Simulation summary

formula; symmetry; method; result
Sc2TiSnC; P4/mmm, tetragonal; r2SCAN; "reflectivity for light of wavelength 450 nm 47 %; reflectivity for light of wavelength 550 nm 46 %; reflectivity for light of wavelength 633 nm 47 %; reflectivity for light of wavelength 650 nm 48 %"
SrGa2As2; P2/m, monoclinic; r²SCAN shifted to the HSE06 gap; "refractive index na at 589 nm 3.93; refractive index along the b axis at 589 nm 4.13; index of refraction at 589 nm for light polarized perpendicular to the ab-plane 4.15"
BaLaIn; P4/nmm, tetragonal; r2SCAN; "shear modulus of elasticity 9.2 GPa; E-modulus 24.3 GPa; transverse contraction ratio 0.32; crystal density 5.28 g/cc; B 21.8 GPa; universal anisotropy factor AU 1.9"
BaZn2AlSn; I4mm; r2SCAN; "Sn 5s electron count per atom (filled states) 1.6; Sn 5s-band center vs. EF (occupied states) -7.34 eV; Sn 5p electron count per atom (filled states) 3.8; Sn 5p-band center vs. EF (occupied states) -2.26 eV"
Ti2ON2; P1, triclinic; r2SCAN; "mean Bader basin volume V_Bader of Ti 7.4 Å³; mean Bader basin volume V_Bader of O 12.0 Å³; mean Bader basin volume V_Bader of N 12.8 Å³"
Zr2C; Pnma; r2SCAN; "⟨q_Bader⟩(Zr) 1.18 e; ⟨q_Bader⟩(C) -2.36 e"
LaTcSiN; P4/nmm, tetragonal; r2SCAN; "Im ε_inter at ħω = 3 eV 15; Im ε_inter at ħω = 5 eV 6.6"
Zr2NbSi2; P4/mbm; r2SCAN; "Im ε_inter at ħω = 0.5 eV 44; Im ε_inter at ħω = 0.75 eV 38; Im ε_inter at ħω = 1 eV 34; Im ε_inter at ħω = 1.25 eV 28; Im ε_inter at ħω = 1.5 eV 24; Im ε_inter at ħω = 2 eV 17"
MgAu5As; P4/mmm; r2SCAN; "unsigned quadrupole coupling constant (QCC) of As 78.6 MHz; As NQR frequency ν_NQR (highest line) 39.3 MHz"
Sc3Rh2PdGa3; P-62m, hexagonal; r2SCAN; "reflectivity for light of wavelength 450 nm 51 %; reflectivity for light of wavelength 550 nm 52 %; reflectivity for light of wavelength 633 nm 49 %; reflectivity for light of wavelength 650 nm 49 %"
ZnAlON; Pca2_1, orthorhombic; r2SCAN; "density of states effective mass for electrons 0.31 m₀; effective density of states for electrons at T = 300 K 4.3e+18 per cm³; energy offset of the second conduction band from the first 3.60 eV; hole mass 1.4 m₀; effective hole mass for density of states calculations 2.5 m₀; effective density of states in the valence band at 300 K 9.8e+19 per cm³"
K3Pu2HfSe6; C2/m, monoclinic; r²SCAN+rVV10; formation energy -1.73 eV/atom
HfFeRuGe; F-43m, cubic; r2SCAN; "B/G ratio 2.00; speed of sound (longitudinal) 5.54 km/s; transverse speed of sound 3.03 km/s; average sound velocity 3.38 km/s; Debye temperature TD 416 K; minimum lattice thermal conductivity 1.1 W/mK"
Sc3PtN; Pm-3m, cubic; r2SCAN; net magnetization 0.25 μB/atom
C10H2Ag4O8; P2_1/c, monoclinic; r²SCAN+rVV10; "shear modulus of elasticity 14.9 GPa; E-modulus 40.0 GPa; transverse contraction ratio 0.34; crystal density 4.15 g/cc; B 26.3 GPa; universal anisotropy factor AU 4.5"
AuInSnSe3; Cmcm, orthorhombic; r²SCAN+rVV10; "shear modulus of elasticity 21.9 GPa; E-modulus 56.9 GPa; transverse contraction ratio 0.30; crystal density 7.37 g/cc; B 41.7 GPa; universal anisotropy factor AU 1.0"
Hf3Ru4Al; R-3m, rhombohedral; r2SCAN; "C11 343 GPa; C12 134 GPa; C13 155 GPa; C33 336 GPa; C44 113 GPa; C14 18.8 GPa"
MnFeAl; I4mm, tetragonal; r2SCAN; "bare intraband plasma frequency ħω_p 5.80 eV; lowest principal unscreened plasma frequency 5.75 eV; lowest plasmon energy 17.11 eV; quasi-static Q_LSPR (−ε1/ε2) at 633 nm 0.13; percentage of solar radiation absorbed by an opaque slab 41 %; T_vis of a 10 nm film 30 %"
LaPtSnSi; P2_1/m, monoclinic; r2SCAN; "reflectivity for light of wavelength 450 nm 47 %; reflectivity for light of wavelength 550 nm 48 %; reflectivity for light of wavelength 633 nm 47 %; reflectivity for light of wavelength 650 nm 47 %"
K3TlNp2S6; C2/m, monoclinic; r²SCAN+rVV10; "mean Bader basin volume V_Bader of K 21.4 Å³; mean Bader basin volume V_Bader of Tl 30.0 Å³; mean Bader basin volume V_Bader of Np 19.7 Å³; mean Bader basin volume V_Bader of S 32.5 Å³"
PdAuBi4; I4/mcm, tetragonal; r²SCAN+rVV10; "reflectivity for light of wavelength 450 nm 63 %; reflectivity for light of wavelength 550 nm 64 %; reflectivity for light of wavelength 633 nm 65 %; reflectivity for light of wavelength 650 nm 65 %"
Ca2Mg2In2N; I41/amd; r2SCAN; "bare intraband plasma frequency ħω_p 3.39 eV; lowest principal unscreened plasma frequency 2.35 eV; lowest plasmon energy 8.01 eV; percentage of solar radiation absorbed by an opaque slab 48 %; T_vis of a 10 nm film 22 %; hyperbolic window width 0.00 eV"
VRe; Pm-3m; r2SCAN; N(EF) 0.43 per eV per atom
La2Ni3IrGa4; P-4m2, tetragonal; r2SCAN; "small-sphere absorption in water over the 400–700 nm range 19 μm²/μm³; small-sphere absorption in water over the 700–1350 nm range 5.8 μm²/μm³"